Measurements on bulk Al3Ni (Pnma) find a band gap of 0 eV (metallic, no gap). GGA-PBE gives a (111) slab of Al3Ni (Pm-3m, #221) (8.9 Å film) a calculated Eg of 0.0 eV.
PET-MAD-S 1.6 (machine-learned potential) gives Zr2SiGe (Pmn21) (remark: without LO-TO splitting) a top zone-centre optical mode of 329 cm⁻¹.
PET-OMAD-S (machine-learned potential) predicts that Al2NP (P3m1, #156) has a volume per atom of 15 A^3/atom.
r²SCAN predicts that C substituting for P in B2PN (P-4m2) (1 in 8) has a unit-cell edge length a of 2.848 angstrom, a c-axis length of 4.124 angstrom, a mean distance between the dopant and its 4 nearest neighbours of 1.634 angstrom and a lattice volume change on a per-atom basis of -3.987 %.
r²SCAN predicts that the point defect Va_Sn⁰ (next to 2 Ge and 2 Sn) in Sn3Ge8C (Pm, #6) (24-atom cell) has an electronic density of states near the Fermi level (within about 0.4 eV) of 0.220 states/eV per atom.
GGA-PBE gives a (001) slab of FeSi-type RuSi (P2_13, #198) (7.0 Å film) (remark: doubtful: it includes the strain energy of another functional's geometry) an E_surf of 2.1 J m-2.
As measured, InN (P63mc) has an electron affinity of 5.7 eV. rSCAN gives a (10-10) slab of w-InN (9.3 Å film) an electron affinity (EA) of 4.9 eV.
GGA-PBEsol predicts that Ru2CoAl3 (Cmmm, #65) (remark: doubtful) has an electronic density of states near the Fermi level (within about 0.4 eV) of 0.656 states/eV per atom.
HSE predicts that an isolated sheet of GeTiO3 (R-3, #148) (2 layers) has an ionization potential (IP) of 5.9 eV.
In experiments on MgSe (F-43m), the band gap is 4.0 eV (zincblende). LDA predicts that zinc-blende MgSe (F-43m) has a calculated widest band gap in the vicinity of the Fermi level of 2.562 eV and a calculated highest occupied to lowest unoccupied eigenvalue gap of 2.562 eV.
GGA-PBEsol gives Ga substituting for Zn in NiZnAl4 (I422) (1 in 4) a unit-cell edge length a of 6.055 angstrom, a c-axis length of 4.801 angstrom, a mean distance between the dopant and its 10 nearest neighbours of 2.566 angstrom and a lattice volume change on a per-atom basis of 0.685 %.
LDA predicts that an isolated sheet of SnBiSbTe4 (R3m, #160) (1 layer) has an ionization potential (IP) of 5.2 eV.
GGA-PBEsol predicts that NbW2Mo2 (Fmmm, #69) has an electronic density of states near the Fermi level (within about 0.2 eV) of 0.493 states/eV per atom.
GGA-PBE predicts that a (11-20) slab of In2PSb (R-3m, #166) (6.0 Å film) has a workfunction of 4.1 eV.
GGA-PBE predicts that a neutral Co vacancy in Fe4Co (I4/m) (25-atom cell) has a mean radial displacement of the defect's first coordination shell (positive outward) of -0.083 angstrom and a largest host-atom relaxation distance of 0.084 angstrom.
Experimentally, bulk SnSe2 (trigonal, P-3m1) has a band gap of 0.97 eV. r²SCAN gives an isolated sheet of 1T-SnSe2 (P-3m1, #164) (2 layers) a calculated Eg of 0.9 eV.
GGA-PBEsol predicts that the (100) surface of D022-TiGa3 (I4/mmm) (3.7 Å film) has an E_surf of 1.6 J m-2.
Experimentally, Sn3N4 (γ, spinel, Fd-3m) has a band gap of 1.6 eV (direct, approximate). GGA-PBEsol predicts that β-Sn3N4 (P6_3/m, #176) (remark: doubtful: the gap is so narrow that the bands may be crossed or inverted) has a calculated Eg of 0.1 eV.
GGA-PBEsol predicts that TaWCo6 (P-6m2, #187) has an electronic density of states near the Fermi level (within about 0.4 eV) of 0.963 states/eV per atom and a largest atomic spin magnetic moment of 0.009 μ_B.
r²SCAN gives Rb2PdAgF6 (I4/mmm) an electronic density of states near the Fermi level (within about 0.2 eV) of 0.361 states/eV per atom.
PET-OMAD-S+D3(BJ) (machine-learned potential) predicts that Li4Zn3CdP4 (P-43m, #215) has an E_form of -0.5 eV per atom.
GGA-PBE gives SiGe (P1) a ΔE_mix vs. R-3 Ge and R-3 Si of 29.62 meV per atom.
HSE06@PBE predicts that the point defect Hf_Bi in Bi2Si3O9 (P6_3/m, #176) (1 in 4) has a calculated widest band gap in the vicinity of the Fermi level of 2.628 eV, a calculated highest occupied to lowest unoccupied eigenvalue gap of 1.330 eV and a largest atomic spin magnetic moment of 0.275 μ_B.
GGA-PBEsol predicts that the point defect Pb_Al (site 1 of 2) in YTiAl2O6 (R3, #146) (25% Pb) has a net magnetic moment of the simulation cell (spin only) of 1 μ_B.
GGA-PBE predicts that the (001) surface of Hg2P3Cl (C2/c) (3.7 Å film) has an ionization potential (IP) of 5.3 eV.
GGA-PBEsol gives the (10-10) surface of 2H-SiC (P63mc) (5.3 Å film, hydrogen-capped) a centre-to-centre vertical distance between the film's highest and lowest atoms other than hydrogen of 3.506 angstrom and a smallest separation between two non-hydrogen atoms of 1.873 angstrom.
PBE+D3 gives the (100) surface of Ga2InAsSb2 (I-4m2) (5.5 Å film) a workfunction of 4.2 eV.
r²SCAN predicts that an isolated sheet of r-BN (1 layer) has an ionization potential (IP) of 6.1 eV.
GGA-PBE predicts that a (001) slab of CrB-type NbB (Cmcm, #63) (6.3 Å film) has an electronic density of states near the Fermi level (within about 0.2 eV) of 0.349 states/eV per atom.
Measurements on GaAs (F-43m) find an electron affinity of 4.07 eV (p-type). RPBE predicts that a (11-20) slab of 2H-GaAs (8.1 Å film) has an electron affinity (EA) of 3.5 eV.
LDA predicts that a (10-11) slab of GeS2 (P3_221, #154) (8.0 Å film) has an average nearest-neighbour interatomic distance of 2.185 angstrom, a height difference between the highest and lowest nuclei in the film of 6.865 angstrom and a min. internuclear distance of 2.050 angstrom.
LDA predicts that Ag3Au2Bi (R32, #155) has an E_form of 0.1 eV per atom.